First-principles data

Compound, System, Functional, Remark, Intrinsic coercive field from the path's steepest slope (forward) [MV/cm], Intrinsic coercive field from the path's steepest slope (backward) [MV/cm]
"Hf,C-codoped wurtzite Al0.67Sc0.33N with 2.08% of the cation sites occupied by Hf and 2.08% of the anion sites by C", "stress-free, one quasi-random Al31Sc16HfCN47 cell, uniform polarization reversal through the layered hexagonal structure", GGA-PBEsol, the same calculation in r2SCAN+rVV10 missed its lab check; real films switch at far lower fields, 8.4, 7.5
HfO2 (polar orthorhombic Pca2₁) doped with Y on 6.25% of the cation sublattice and charge-balanced by vacancies on 1.56% of O sites, "(001) film at -2% biaxial strain, one quasi-random Hf30Y2O63 cell, uniform polarization reversal with oxygen crossing the cation planes, through Pbcm", r²SCAN, the same calculation in r2SCAN+rVV10 missed its lab check; real films switch at far lower fields, 22.1, 21.6
polar orthorhombic (Pca21) Hf0.5Zr0.5O2 with Ba on 6.25% of the cation sites and Nb on 12.5% of the cation sites, "stress-free, one quasi-random Hf13Zr13Nb4Ba2O64 cell, uniform polarization reversal with the polar and spacer layers swapping roles", r²SCAN+rVV10, this method missed its lab check; another path to the same state is lower; real films switch at far lower fields, 11.3, 11.4
ferroelectric orthorhombic (Pca2_1) Hf0.5Zr0.5O2 with 1.56% uncompensated oxygen vacancies (per O site), "(111) film at 0% biaxial strain, one quasi-random Hf16Zr16O63 cell, uniform polarization reversal with the polar and spacer layers swapping roles", GGA-PBEsol, the same calculation in r2SCAN+rVV10 missed its lab check; real films switch at far lower fields, 14.3, 11.9
"S-for-anion substituted Pca21 Hf0.5Zr0.5O2, 1.56% of the anion sites", "stress-free, one quasi-random Hf16Zr16O63S cell, uniform polarization reversal with the polar and spacer layers swapping roles", r²SCAN+rVV10, this method missed its lab check; another path to the same state is lower; real films switch at far lower fields, 13.7, 11.5
polar orthorhombic (Pca21) Hf0.75Zr0.25O2 with Ga on 6.25% of the cation sites and compensating vacancies on 1.56% of the O sites, "stress-free, one quasi-random Hf23Zr7Ga2O63 cell, uniform polarization reversal with oxygen crossing the cation planes, through Pbcm", GGA-PBEsol, the same calculation in r2SCAN+rVV10 missed its lab check; real films switch at far lower fields, 16.8, 15.9
polar orthorhombic HfO2 (space group 29) with a cation-site Sn fraction of 6.25%, "(111) film at +2% biaxial strain, one quasi-random Hf30Sn2O64 cell, uniform polarization reversal with the polar and spacer layers swapping roles", GGA-PBEsol, the same calculation in r2SCAN+rVV10 missed its lab check; real films switch at far lower fields, 11.6, 11.5
polar orthorhombic (Pca21) HfO2 with C on 1.56% of the anion sites and compensating vacancies on 1.56% of the O sites, "stress-free, Hf32CO62 cell, uniform polarization reversal through the tetragonal structure", r²SCAN+rVV10, this method missed its lab check; real films switch at far lower fields, 13.4, 13.1
"Y,Ta-codoped polar orthorhombic HfO2 (Pca2₁) with 6.25% Y and 6.25% Ta on the cation sites", "(001) film at +2% biaxial strain, one quasi-random Hf28Y2Ta2O64 cell, uniform polarization reversal with the polar and spacer layers swapping roles", r²SCAN, the same calculation in r2SCAN+rVV10 missed its lab check; real films switch at far lower fields, 22.5, 25.9
"Y,V-codoped polar orthorhombic HfO2 (Pca2₁) with 6.25% Y and 6.25% V on the cation sites", "stress-free, one quasi-random Hf28Y2V2O64 cell, uniform polarization reversal through the tetragonal structure", r²SCAN+rVV10, this method missed its lab check; the tetragonal structure is distorted; real films switch at far lower fields, 9.7, 12.0
ZrO2 in the polar orthorhombic Pca2_1 phase, "(101) film at +2% biaxial strain, uniform polarization reversal with the polar and spacer layers swapping roles", r²SCAN+rVV10, this method missed its lab check; real films switch at far lower fields, 7.4, 7.4
wurtzite Zn0.67Mg0.33O with Ca on 16.7% of the cation sites, "stress-free, one quasi-random Zn24Mg16Ca8O48 cell, uniform polarization reversal through the layered hexagonal structure", LDA, the same calculation in r2SCAN+rVV10 missed its lab check; probably an upper bound; real films switch at far lower fields, 6.5, 7.3
"La,Mo-codoped polar orthorhombic ZrO2 (Pca2₁) with 6.25% La and 3.12% Mo on the cation sites", "stress-free, one quasi-random Zr29La2MoO64 cell, uniform polarization reversal through the tetragonal structure", r²SCAN+rVV10, this method missed its lab check; real films switch at far lower fields, 7.0, 7.9
polar orthorhombic (Pca21) HfO2 with Mg on 6.25% of the cation sites and Mo on 6.25% of the cation sites, "stress-free, one quasi-random Hf28Mg2Mo2O64 cell, uniform polarization reversal through the tetragonal structure", r²SCAN, the same calculation in r2SCAN+rVV10 missed its lab check; the tetragonal structure is distorted; real films switch at far lower fields, 11.5, 11.9
ZrO2 (polar orthorhombic Pca2₁) doped with Nd on 6.25% of the cation sublattice and charge-balanced by vacancies on 1.56% of O sites, "(111) film at 0% biaxial strain, one quasi-random Zr30Nd2O63 cell, uniform polarization reversal with oxygen crossing the cation planes, through Pbcm", GGA-PBEsol, the same calculation in r2SCAN+rVV10 missed its lab check; real films switch at far lower fields, 15.4, 14.6
polar orthorhombic (Pca21) ZrO2 with Ba on 3.12% of the cation sites and W on 3.12% of the cation sites, "stress-free, one quasi-random Zr30BaWO64 cell, uniform polarization reversal through the tetragonal structure", GGA-PBEsol, the same calculation in r2SCAN+rVV10 missed its lab check; real films switch at far lower fields, 7.4, 7.9
ZrO2 (polar orthorhombic Pca2₁) doped with Er on 6.25% of the cation sublattice and charge-balanced by vacancies on 1.56% of O sites, "(001) film at 0% biaxial strain, one quasi-random Zr30Er2O63 cell, uniform polarization reversal with the polar and spacer layers swapping roles", r²SCAN, the same calculation in r2SCAN+rVV10 missed its lab check; real films switch at far lower fields, 7.4, 5.4
HfO2 (polar orthorhombic Pca2₁) doped with La on 6.25% of the cation sublattice and charge-balanced by vacancies on 1.56% of O sites, "(111) film at +2% biaxial strain, one quasi-random Hf30La2O63 cell, uniform polarization reversal with oxygen crossing the cation planes, through Pbcm", GGA-PBEsol, the same calculation in r2SCAN+rVV10 missed its lab check; real films switch at far lower fields, 19.2, 18.0
wurtzite ZnS alloyed with Mg at 4.17% of the cation sites, "stress-free, one quasi-random Zn46Mg2S48 cell, uniform polarization reversal through the layered hexagonal structure", r²SCAN, the same calculation in r2SCAN+rVV10 missed its lab check; real films switch at far lower fields, 30.7, 30.7
"Ca,Nb-codoped polar orthorhombic ZrO2 (Pca2₁) with 6.25% Ca and 12.5% Nb on the cation sites", "stress-free, one quasi-random Zr26Nb4Ca2O64 cell, uniform polarization reversal with the polar and spacer layers swapping roles", r²SCAN, the same calculation in r2SCAN+rVV10 missed its lab check; real films switch at far lower fields, 7.3, 7.4
"wurtzite AlN doped with Y (25% of all cation sites), with the dopants filling adjacent c-planes in sequence", "stress-free, Al36Y12N48 cell, uniform polarization reversal through the layered hexagonal structure", GGA-PBEsol, the same calculation in r2SCAN+rVV10 missed its lab check; real films switch at far lower fields, 31.2, 31.3
polar orthorhombic (Pca21) ZrO2 with N on 3.12% of the anion sites and compensating vacancies on 1.56% of the O sites, "(111) film at +2% biaxial strain, Zr32O61N2 cell, uniform polarization reversal with oxygen crossing the cation planes, through Pbcm", r²SCAN+rVV10, this method missed its lab check; real films switch at far lower fields, 15.6, 14.5
polar orthorhombic (Pca21) HfO2 with N on 3.12% of the anion sites and compensating vacancies on 1.56% of the O sites, "(111) film at 0% biaxial strain, Hf32O61N2 cell, uniform polarization reversal through the tetragonal structure", r²SCAN+rVV10, this method missed its lab check; real films switch at far lower fields, 17.1, 14.1
polar orthorhombic ZrO2 (space group 29) with a cation-site Sn fraction of 6.25%, "(001) film at -2% biaxial strain, one quasi-random Zr30Sn2O64 cell, uniform polarization reversal through the tetragonal structure", r²SCAN, the same calculation in r2SCAN+rVV10 missed its lab check; real films switch at far lower fields, 10.4, 11.8
Si-doped wurtzite Al0.75Sc0.25N with Si on 6.25% of cation sites and charge-compensating vacancies on 2.08% of cation sites, "(0001) film at -3% biaxial strain, one quasi-random Al32Sc12Si3N48 cell, uniform polarization reversal through the layered hexagonal structure", GGA-PBEsol, the same calculation in r2SCAN+rVV10 missed its lab check; real films switch at far lower fields, 36.1, 36.7
ZrO2 (polar orthorhombic Pca2₁) doped with Zn on 3.12% of the cation sublattice and charge-balanced by vacancies on 1.56% of O sites, "(001) film at -2% biaxial strain, one quasi-random Zr31ZnO63 cell, uniform polarization reversal with oxygen crossing the cation planes, through Pbcm", r²SCAN, the same calculation in r2SCAN+rVV10 missed its lab check; real films switch at far lower fields, 14.1, 14.1
wurtzite GaN with Mg on 16.7% of the cation sites and Hf on 16.7% of the cation sites, "(0001) film at 0% biaxial strain, one quasi-random Ga32Mg8Hf8N48 cell, uniform polarization reversal through the layered hexagonal structure", GGA-PBEsol, the same calculation in r2SCAN+rVV10 missed its lab check; real films switch at far lower fields, 25.9, 26.3
polar orthorhombic (Pca21) ZrO2 with Ca on 6.25% of the cation sites and compensating vacancies on 3.12% of the O sites, "(111) film at 0% biaxial strain, one quasi-random Zr30Ca2O62 cell, uniform polarization reversal with oxygen crossing the cation planes, through Pbcm", r²SCAN+rVV10, this method missed its lab check; the polar phase is strongly distorted; real films switch at far lower fields, 14.1, 18.6
"polar o-phase ZrO2 (Pca21, No. 29) with anion-site fractions of 1.56% N and 1.56% Cl", "stress-free, Zr32O62NCl cell, uniform polarization reversal with the polar and spacer layers swapping roles", r²SCAN, the same calculation in r2SCAN+rVV10 missed its lab check; another path to the same state is lower; real films switch at far lower fields, 10.8, 6.9
polar orthorhombic (Pca21) Hf0.5Zr0.5O2 with Be on 3.12% of the cation sites and compensating vacancies on 1.56% of the O sites, "(001) film at 0% biaxial strain, one quasi-random Zr16Hf15BeO63 cell, uniform polarization reversal through the tetragonal structure", r²SCAN, the same calculation in r2SCAN+rVV10 missed its lab check; the tetragonal structure is distorted; real films switch at far lower fields, 12.2, 9.3
"Y,Ta-codoped polar orthorhombic Hf0.5Zr0.5O2 (Pca2₁) with 6.25% Y and 6.25% Ta on the cation sites", "(001) film at -2% biaxial strain, one quasi-random Hf14Zr14Y2Ta2O64 cell, uniform polarization reversal with oxygen crossing the cation planes, through Pbcm", r²SCAN, the same calculation in r2SCAN+rVV10 missed its lab check; real films switch at far lower fields, 19.2, 19.4
"Sr,Mo-codoped polar orthorhombic HfO2 (Pca2₁) with 6.25% Sr and 6.25% Mo on the cation sites", "stress-free, one quasi-random Hf28Sr2Mo2O64 cell, uniform polarization reversal with the polar and spacer layers swapping roles", LDA, the same calculation in r2SCAN+rVV10 missed its lab check; real films switch at far lower fields, 8.8, 12.6